Simulation summary

* SrHfO₃ (No. 160): PET-MAD-S 1.6+D3(BJ) (machine-learned potential) min. optical phonon freq. at Γ (imag. as negative) 25.54 1/cm
* WMo₂ (No. 164), ε_[0001] = -1.2%, uniaxial: EAM (force field) min. optical phonon freq. at Γ (imag. as negative) 156.6 1/cm
* Ag₃In (No. 164), under biaxial strain of -1.2% in the (0001) plane: DFT (LDA) min. optical phonon freq. at Γ (imag. as negative) 51.17 1/cm
* Cd2HfZrO6 (Fm-3m): DFT-r2SCAN min. optical phonon freq. at Γ (imag. as negative) -308.8 1/cm
* PbC5 (P3m1): PET-MAD-S 1.6 (machine-learned potential) min. optical phonon freq. at Γ (imag. as negative) 63.93 1/cm
* Ti₂PdZn (No. 123), ε_biax = +2% in the (001) plane, all other strains zero: MACE-MPA-0 (machine-learned potential) min. optical phonon freq. at Γ (imag. as negative) 102.6 1/cm
* cassiterite (SnO₂), under biaxial strain of -3% in the (001) plane: RPBE min. optical phonon freq. at Γ (imag. as negative) 88.47 1/cm
* MoW₂N₃ (No. 190): PET-MAD-S 1.6 (machine-learned potential) min. optical phonon freq. at Γ (imag. as negative) 84.65 1/cm
* KLuS₂ (No. 166): MACE-MPA-0 (machine-learned potential) min. optical phonon freq. at Γ (imag. as negative) 93.16 1/cm
* Mg2CdWTe6 (Fm-3m): PET-OMAD-S (machine-learned potential) min. optical phonon freq. at Γ (imag. as negative) -119.2 1/cm
* SrIrCd₄ (No. 51): PET-MAD-S 1.6 (machine-learned potential) min. optical phonon freq. at Γ (imag. as negative) 31.48 1/cm
* HfTi4Cr2N7 (R3m): MACE-MPA-0 (machine-learned potential) min. optical phonon freq. at Γ (imag. as negative) 72.65 1/cm
* hexagonal HgO, ε_biax = +1.5% in the (0001) plane, all other strains zero: PBE+D3(BJ) min. optical phonon freq. at Γ (imag. as negative) 34.82 1/cm
* In₅Ga₂P₄As₃ (No. 160): GFN1-xTB (tight binding) min. optical phonon freq. at Γ (imag. as negative) 13.11 1/cm
* CTi₃O₈ (No. 156): DFT-PBE min. optical phonon freq. at Γ (imag. as negative) -159.2 1/cm, average ε_∞ 3.339, directionally averaged long-wavelength refractive index 1.827, linear birefringence (e-ray index minus o-ray index) 0.030
* MgGa₂GeN₄ (No. 25), under biaxial strain of -2% in the (001) plane: DFT-PBEsol min. optical phonon freq. at Γ (imag. as negative) 130.2 1/cm
* 2H-AgInO2 (P63/mmc): DFT-PBE min. optical phonon freq. at Γ (imag. as negative) 28.34 1/cm
* Co₂NiSi₆ (No. 139): GFN1-xTB (tight binding) min. optical phonon freq. at Γ (imag. as negative) 46.40 1/cm
* TlBiS2 (R-3m): DFT-r2SCAN min. optical phonon freq. at Γ (imag. as negative) 38.94 1/cm
* Zr₃Ag (No. 221), under biaxial strain of -0.5% in the (001) plane: DFT-r2SCAN min. optical phonon freq. at Γ (imag. as negative) 101.4 1/cm
* ordered AlP₀.₄As₀.₆ (No. 44): PET-MAD-S 1.6+D3(BJ) (machine-learned potential) min. optical phonon freq. at Γ (imag. as negative) 79.94 1/cm
* HgAl₅ (No. 187): PET-OMAD-S (machine-learned potential) min. optical phonon freq. at Γ (imag. as negative) 14.81 1/cm
* ZrN (No. 194), ε_biax = -4.5% in the (0001) plane, all other strains zero: DFT-PBEsol min. optical phonon freq. at Γ (imag. as negative) 213.5 1/cm
* fluorite-type LuH₂, under biaxial strain of -1% in the (111) plane: DFT-r2SCAN min. optical phonon freq. at Γ (imag. as negative) 1002 1/cm
* ordered In₀.₂₅Ga₀.₇₅N (No. 115), under biaxial strain of -1.2% in the (001) plane: SevenNet-l3i5 (machine-learned potential) min. optical phonon freq. at Γ (imag. as negative) 106.0 1/cm
* alpha-GeTe (No. 160), under biaxial strain of +1.6% in the (112̄0) plane: DFT-PBEsol min. optical phonon freq. at Γ (imag. as negative) 78.58 1/cm
* Zr₃Ni₃Sb₄ (No. 220), at 5 gigapascals: DFT-PBEsol min. optical phonon freq. at Γ (imag. as negative) 93.77 1/cm
* AsI₃ (No. 173), cell parameters taken from PI₃: DFT (LDA) min. optical phonon freq. at Γ (imag. as negative) 41.15 1/cm
* YAu2Tl (Fm-3m): AM05 min. optical phonon freq. at Γ (imag. as negative) 81.76 1/cm
* HfAg (No. 129): PET-OMAD-S (machine-learned potential) min. optical phonon freq. at Γ (imag. as negative) 117.9 1/cm
* ordered Sn₀.₂₅Si₀.₇₅ (No. 31): SevenNet-0 (machine-learned potential) min. optical phonon freq. at Γ (imag. as negative) 69.12 1/cm
* MoTaCSi (R3m): SevenNet-l3i5 (machine-learned potential) min. optical phonon freq. at Γ (imag. as negative) 120.1 1/cm